Calculated properties

Formula  Case  Theory  Remark  Nuclear quadrupole coupling constant C_Q of ⁷¹Ga [MHz]  Quadrupolar asymmetry parameter ηQ
amorphous InGaZnO4 (cooled at 3 K/ps)  Ga atom (neighbours O at 1.80, 1.81, 1.85, 2.14 and 2.23 Å; nearest metal Ga at 3.05 Å; 2.61 Å from the defect) at interstitial H (charge +1; as a hydroxyl; nearest metals Ga at 2.3 Å, Ga at 2.6 Å, In at 2.8 Å, In at 3.1 Å and In at 3.1 Å)  LAK on r²SCAN geometries  such values missed their lab check; a learned potential made the glass  33.8  0.47